We ran HSE06 ΔSCF on r2SCAN+rVV10 geometries on a C atom (in C5H7CuO2; bonded to 3 H and C; one of 2 alike) of the adsorbed product of the step Si-H* + Cu(acac)2 → Si-Cu(acac)* + Hacac on Si(100)-(2×1):H with H–Si–Si–H dimers (coverage 0.85 × 10¹⁴ cm⁻²) (remark: not checked against measurements; the product may have lower forms) and found that its C 1s CLS relative to C coordinated to 4 H in an isolated CH4 molecule is -1.18 eV. We ran r2SCAN molecular dynamics on the recoil ejection of HF from the surface of β-Si3N4(0001) with 6.0 NH2 and 6.0 NH per nm², then modified (added HF: 1.3 per nm²) (kick along the outward normal to the group HF as a whole, which has no covalent bonds to the surface and whose F lies 0.94 Å below the highest atom, 1.50 nm² cell at 0 K, one trajectory after a recoil of 1.511 eV) (remark: may be off, as the trajectory didn't conserve energy well) and found that its spin magnetic moment within the atom-centered spheres of the HF at 139.16 fs into the trajectory is 0.00 μB and its spin magnetic moment within the atom-centered spheres of the HF at 165.68 fs into the trajectory is 0.00 μB. We ran HSE06 on r2SCAN geometries on an O atom (bonded to 2 In, 1 Ga and 1 Zn; 2.62 Å from the defect) at an O vacancy with one H 2.2 Å away (charge -1; as H on metal; the missing O was bonded to 1 In and 2 Ga; the metals nearest to the vacant site are Ga at 1.0 Å, Ga at 1.8 Å, In at 2.7 Å, In at 3.0 Å and Zn at 3.4 Å) in amorphous In-Ga-Zn-O (In:Ga:Zn = 2:1:1) (remark: such values missed their lab check; a learned potential made the glass; metals trap two of the electrons, and in HSE06 such forms are almost never as stable as charge +1; the sign means little, as η is near 1) and found that its ¹⁷O quadrupole coupling C_Q (eQV_zz/h) is 2.66 MHz. We ran LDA + Kubo-Greenwood on PBEsol geometries on Ti randomly substituted for Al in tetragonal CuAl2 (I4/mcm) (c = 2.9/100 per lattice site, or 4% relative to Al sites only, static ions, directional average) and found that its residual electrical resistivity is 30.3 μΩ cm and its residual resistivity per unit defect concentration is 11 μΩ cm per % of sites. When the reaction O-H* + Sn(iPr)(NMe2)3 → O-Sn(iPr)(NMe2)2* + HNMe2 (first ligand exchange) on hydroxylated α-Al2O3(0001), with 15.3 bridging OH per nm² (A_cell = 1.37 nm²) is calculated with r2SCAN+rVV10 (remark: this method missed its lab check on barriers; the saddle may be that of another motion), the E_act (adsorbed reactants → TS) is 0.71 eV, the transition-state energy relative to the separated reactants is -0.60 eV and the reverse activation barrier E_a,r with respect to the adsorbed products is 0.08 eV. We ran ωB97M-V//ωB97X-D3(BJ) on the Si(OCH3)3(CH2CH2CH3)···SiCl(OSiH3)3 reactant complex on the gas-phase pathway to SiCl(OCH3)2(CH2CH2CH3) + Si(OCH3)(OSiH3)3 (singlet; second reactant: a molecular model of a chloride; surface modeled: silica) (remark: not checked against measurements) and found that its ΔH_298 with respect to the isolated reactants is -39.9 kJ/mol. We ran HISS on gallium vacancy near the heterointerface of pseudomorphic Al0.25Ga0.75N grown on GaN(0001) (6.1 Å deep in Al0.25Ga0.75N, from interface 2 (N-polar (000-1) GaN against Al0.25Ga0.75N), 4-fold N coordinated) (remark: one site in one model; a broken-symmetry spin state; the same calculation in HSE06 missed its lab check) and found that its effective correlation energy U_eff at charge state 0 is 0.26 eV. We ran LDA on r2SCAN+rVV10 geometries on a short-circuited Ru(0001)/ZrO2(111)/Ru(0001) capacitor with a polar Pca2_1 film (6 cation planes thick, hcp Ru strained to fit the film, abrupt single-domain model, polarization counted from cubic fluorite, with 1/2 O added for each outermost cation at its top interface, polarized toward the top interface) (remark: not checked against measurements; includes any change in the interface's reconstruction) and found that its uncorrected oxygen incorporation energy at the stoichiometric interface with respect to O2 at 0 K is -3.48 eV per O added. We ran r2SCAN+rVV10 on a neutral Al atom on Ge's site in Ge(001)-(2×1)-Cl surface (in-plane supercell area 1.28 nm²) (remark: this method missed its lab check) and found that its E_seg(9→6), negative = favourable is 0.00 eV and its ΔE_seg(9→1), site Cl lost to the gas phase as ½ Cl2, negative = favourable is 1.84 eV. We ran DFT (r2SCAN) on palladium on the aluminum site in wurtzite AlN (P63mc) (net magnetization 1 μB (q = -2), 0 μB (q = -3)) (remark: such energies were too low in their lab check) and found that its vertical PL energy, conduction band electron captured by the defect at q = -2 is 0.24 eV, its vertical defect-to-conduction-band transition energy, initial charge -3 is 1.86 eV, its vertical emission energy for radiative capture of a hole by the defect in charge state -3 is 3.05 eV and its vertical excitation energy from the VBM to the defect level, initial charge state -2 is 4.67 eV. We ran HSE06+D3(BJ) on V_O near the a-HfO2/1L-WSe2 interface (6.3 Å into the amorphous HfO2 from interface 1, total charge 0, reaction: among the atoms of the O vacancy + H2, a step that breaks Hf-O, Hf-O, Hf-O and Hf-H and forms Hf-H and Hf-O) (remark: one path at one site in one model; the start differs between HSE06 and r2SCAN; not checked against measurements) and found that its ΔE_IS vs. neutral site + H2(g) is -1.31 eV. We ran DFT (r2SCAN) on tin on the gallium site neighboring sulfur on the arsenic site in zinc-blende GaAs (charge 0, atom: Sn with 3 As at 2.68 to 2.69 Å and 1 S at 3.13 Å, part of the defect) and found that its ground-state Bader charge of Sn is 0.62 e.